First-principles data

Within r²SCAN, ZrCrSi4C6 (Pmm2, #25) (uniaxially strained by -2% along [001]) is found to have a magnetic moment of 0.16 μB per atom.

Within HSE06, CoNiInSb (Pmma) (remark: doubtful: the cells may be in different spin or electronic states, so their differences needn't come from the stated change) is found to have a density of states within about 0.2 eV of the Fermi level of 0.319 states/eV per atom, a spin polarisation near the Fermi level of 8.37 % and a largest spin moment on one atom of 1.641 μB.

Within optPBE-vdW, C6H5BrN2 (P-1, #2) (under 1 GPa pressure) (remark: doubtful) is found to have an electron effective mass of 5.55 electron masses.

Within r²SCAN, tetragonal zircon BiVO4 (biaxial ε_∥ = +1.2%, (001) plane) (remark: doubtful) is found to have an electron effective mass of 1.45 electron masses.

MgGaInSe2STe (P1, #1) was studied in PET-MAD-S 1.6 (machine-learned potential), where its volume equals 27.9 Å³ per atom.

Within r²SCAN, Li2PtH6 (Fm-3m) (+1% uniaxial strain along [110]) is found to have an energy relative to the unstrained cell of 0.110 meV/atom and a uniaxial stress, positive in tension of 0.650 GPa.

intermetallic Mo4VCo5 (P4/mmm, #123) was studied in PBEsol, where its volume equals 12.3 Å³ per atom.

CaCoNiSi2 (Imma) was studied in SevenNet-0 (machine-learned potential), where its volume equals 15.2 Å³ per atom.

Ti6CrSb2 (Amm2) was studied in PET-OMAD-S (machine-learned potential), where its volume equals 17.1 Å³ per atom.

MoNi3 (R-3m) was studied in r²SCAN+rVV10, where its magnetic moment equals 0.39 μB per atom.

Within EAM (force field), intermetallic Ni3PtAu2Cu9 (Cm, #8) (remark: without LO-TO splitting) is found to have a highest zone-center phonon of 260 cm⁻¹.

Within PBEsol, Mo2CdC (molybdenum cadmium carbide) (R3m, #160) (with the lattice vectors of Mo2GaC) is found to have a calculated band gap of 0.00 eV.

Within GW (G₀W₀@r²SCAN), InAlAs2 (P3m1) (-3% biaxial strain in the (11-20) plane, other dimensions held) is found to have a calculated smallest direct gap of 1.922 eV.

intermetallic BaAu (Pm-3m, #221) was studied in PBEsol, where its longitudinal speed of sound in a polycrystal equals 2.584 km/s, its transverse speed of sound in a polycrystal equals 1.332 km/s and its elastic Debye temperature equals 142.8 K.

CsGdTe2 (cesium gadolinium telluride) (P63/mmc, #194) was studied in MACE-MPA-0 (machine-learned potential), where its lowest optical phonon at the zone centre (negative if imaginary) equals 24.28 cm⁻¹.

Within PBEsol, Zn3Sb2 (zinc antimonide) (C2/m, #12) (ε_biax = +2.4% in the (010) plane, all other strains zero) is found to have a calculated band gap of 0.00 eV.

intermetallic DyAgCu4 (F-43m, #216) (biaxial ε_∥ = -2%, (111) plane) was studied in PBEsol, where its volume equals 14.2 Å³ per atom.

BaSrSbCl (R3m, #160) was studied in PBEsol, where its hole mass (harmonic mean over directions) equals 0.509 m_e, its shear modulus (Hill average) equals 11.36 GPa, its Young's modulus (Hill average) equals 29.34 GPa, its elastic constant C11 equals 44.88 GPa and its elastic constant C12 equals 21.52 GPa.

intermetallic Sc4Ag2HgAl (R-3m, #166) (with the lattice vectors of Sc4Ag2ZnAl) was studied in MS-PBEl, where its density of states within about 0.2 eV of the Fermi level equals 0.676 states/eV per atom.

Within CAM-B3LYP, MnN2S2 (P-3m1, #164) is found to have a calculated band gap of 3.09 eV.

intermetallic UIrGa5 (P4/mmm, #123) (uniaxially strained by +1.5% along [100]) was studied in r²SCAN+SOC, where its density of states within about 0.2 eV of the Fermi level equals 0.539 states/eV per atom.

Ge2PbS3 (P-3m1, #164) was studied in r²SCAN, where its volume equals 21.8 Å³ per atom.

Within HSE06, Ba2YBiO2Te3 (Cm, #8) (with the lattice vectors of Ba2ScBiO2Te3) is found to have a calculated band gap of 2.59 eV.

TiCo2IrSi5 (titanium cobalt iridium silicide) (P3m1, #156) was studied in HSE03, where its density of states within about 0.2 eV of the Fermi level equals 0.382 states/eV per atom.

Pt5NiGe3 (platinum nickel germanide) (Amm2, #38) (under 9 GPa pressure) was studied in PBEsol, where its density of states within about 0.2 eV of the Fermi level equals 0.253 states/eV per atom.

Within PBEsol, Sc2GeSe4 (C2/m) is found to have a volume of 23.6 Å³ per atom.

W3MoS6Se2 (P3m1, #156) was studied in rVV10, where its formation energy equals -0.81 eV per atom.

Au2Ag2Sn3 (Amm2) was studied in PET-OMat-S (machine-learned potential), where its volume equals 22.9 Å³ per atom.

Nb3MnSi2Sn2 (P-6m2, #187) (with the lattice vectors of Nb3TiSi2Sn2) was studied in HSEsol, where its density of states within about 0.4 eV of the Fermi level equals 0.350 states/eV per atom, its spin polarisation near the Fermi level equals 0.54 % and its largest spin moment on one atom equals 3.569 μB.

intermetallic Y2Pt3PdGa2 (P3m1, #156) was studied in r²SCAN, where its lattice constant a equals 4.349 Å, its lattice constant c equals 9.111 Å, its density equals 11.23 g/cm³ and its mean distance to the nearest neighbour equals 2.694 Å.

intermetallic Cr4CoRh (F-43m, #216) was studied in LDA, where its density of states within about 0.2 eV of the Fermi level equals 0.881 states/eV per atom.

Within revTPSS, intermetallic MgSc2Fe (P4/mmm, #123) (biaxial ε_∥ = -2%, (001) plane) is found to have a calculated band gap of 0.00 eV.